Computed values

Calculations on Ag₂InBiI₆ [#146] with r2SCAN meta-GGA (remark: without LO-TO splitting) yield a highest zone-center phonon frequency of 128 cm-1.
Calculations on Li$_3$AsSSe$_3$ [Amm2] (ordered Cm structure with 42% unlike-atom pairs) with GGA-PBEsol yield a formation energy of -0.6 eV/atom.
Calculations on AsS [F$\bar{4}$3m] with PBEsol+D3(BJ) (remark: doubtful: it includes the strain energy of another functional's geometry) yield an energy relative to the C2/c structure of 541.8 meV/atom.
Calculations on NaCN [Cc] (at a pressure of 0.5 GPa) with GGA-PBEsol yield a volume of 16 Å³/atom.
With GGA-PBEsol, we obtain for ordered Cd$_{0.5}$Hg$_{0.5}$Se [R3m] a bulk modulus of 52 GPa.
Calculations on CuInGeS$_4$ [I$\bar{4}$] with GGA-PBEsol yield a formation energy of -0.4 eV/atom.
With GGA-PBEsol, we obtain for CrNi$_5$ [P4/mmm] a net magnetic moment of 0.3 μB/atom.
Calculations on SrMoCO2 [P4/mmm] with optB88-vdW (remark: doubtful) yield a density of states within about 0.2 eV of the Fermi level of 0.480 states/eV per atom.
Calculations on CuAsN2 [Fdd2] (I-4 order) with RPA@r2SCAN yield an energy relative to the I-42d order of -0.188 meV/atom.
Calculations on ordered Hf$_{0.5}$Zr$_{0.5}$Co$_2$ [F$\bar{4}$3m] with SevenNet-l3i5 (machine-learned potential) yield a shear modulus (Hill average) of 51.74 GPa, a Young's modulus (Hill average) of 142.1 GPa, an elastic constant C11 of 236.5 GPa, an elastic constant C12 of 161.5 GPa, an elastic constant C44 of 64.16 GPa and a Poisson's ratio (Hill average) of 0.373.
Calculations on Cu$_5$Au$_5$Sn$_2$ [P2] with HSE06 hybrid DFT yield a calculated band gap of 0.0 eV.
Calculations on HfNAt [Pmmn] with r2SCAN+D3(BJ) yield a formation energy of -1.7 eV/atom.
With HSE06+D3, we obtain for α-CF4 [C2/c] (at 1 GPa) a calculated smallest direct gap of 12.14 eV.
Calculations on TaNbCo2 [P21/m] with r2SCAN meta-GGA yield a density of states within about 0.2 eV of the Fermi level of 0.505 states/eV per atom.
Calculations on AuAlTi$_2$O$_6$ [P4/mmm] (at a pressure of 9 GPa) with r2SCAN meta-GGA yield a change in volume of -4.186 %.
With GGA-PBEsol, we obtain for CrTi$_2$HfC$_2$N$_2$ [Cm] (ordered Cm structure with 29% unlike-atom pairs) a net magnetic moment of 0.2 μB/atom.
Calculations on Y$_4$CoRh$_5$Sn$_4$ [Pm] with GGA-PBEsol yield a density of 8.587 g/cm³, a mean distance to the nearest neighbour of 2.756 Å, a lattice constant a of 7.906 Å, a lattice constant b of 4.586 Å, a lattice constant c of 7.947 Å and a β of the conventional cell of 109.6 °.
With r2SCAN+D3(BJ), we obtain for XeF2 [I4/mmm] (-0.75% uniaxial strain along [001]) a mean electron effective mass of 1.35 m_e.
With GFN1-xTB (tight binding), we obtain for CV$_2$ [P$\bar{3}$m1] ((11$\bar{2}$0)-plane biaxial strain: -1%) an energy relative to the unstrained cell of -0.321 meV/atom and a mean in-plane stress, positive in tension of -2.442 GPa.
With GGA-PBEsol, we obtain for Cd$_3$SSe$_2$ [P3m1] (+1.2% [0001] uniaxial strain) an energy relative to the unstrained cell of 0.684 meV/atom and a uniaxial stress, positive in tension of 0.758 GPa.
Calculations on Ti$_3$SiB [Cmcm] (at a pressure of 6 GPa) with HSEsol yield a density of states within about 0.2 eV of the Fermi level of 0.448 states/eV per atom.
Calculations on CaMnAs [P4/nmm] (at a pressure of 4.5 GPa) with r2SCAN meta-GGA yield a density of states within about 0.2 eV of the Fermi level of 0.364 states/eV per atom, a spin polarisation near the Fermi level of -83.67 % and a largest spin moment on one atom of 3.946 μB.
With SevenNet-0 (machine-learned potential), we obtain for FeCo$_5$Ga$_2$ [I4/mmm] (+2% uniaxial deformation along [100], cell otherwise fixed) an energy relative to the unstrained cell of 3.636 meV/atom and a uniaxial stress, positive in tension of 4.908 GPa.
With rVV10, we obtain for C$_{10}$H$_{24}$P$_2$O$_4$ [C2/m] (+2% [001] uniaxial strain) a mean electron effective mass of 1.94 m_e.
With r2SCAN meta-GGA, we obtain for CoPtNi [P3m1] ((11$\bar{2}$0)-plane biaxial strain: -1.5%) a calculated band gap of 0.0 eV.
Calculations on Mn2Co3NiAu2N [Fmm2] (-0.75% biaxial strain in the (001) plane) with PBEsol+DMFT yield a largest lasting moment of a d shell in the paramagnet of 3.579 μB and a largest instantaneous moment of a d shell of 3.741 μB.
Calculations on Kr [Im$\bar{3}$m] (at a pressure of 3 GPa) with PET-MAD-S 1.6+D3(BJ) (machine-learned potential) yield a volume of 34 Å³/atom.
Calculations on As$_2$SO$_2$ [P1] (ordered P1 structure with 44% unlike-atom pairs) with GW (G0W0@HSE06) yield a calculated band gap of 4.6 eV.
Calculations on V$_2$MoO$_6$ [P$\bar{3}$1m] with r2SCAN meta-GGA yield a net magnetic moment of 0.4 μB/atom.
Calculations on Zr5Al2Si3 [R-3m] with r2SCAN+D3(BJ)-ATM yield a formation energy of -0.5 eV/atom.
With HSE03, we obtain for BaMgCu2P2 [P-3m1] a calculated band gap of 0.0 eV.
With DFT-LDA, we obtain for Sn$_2$ZrPbO$_6$ [P4mm] (at a pressure of 2.5 GPa) a mean electron effective mass of 0.37 m_e.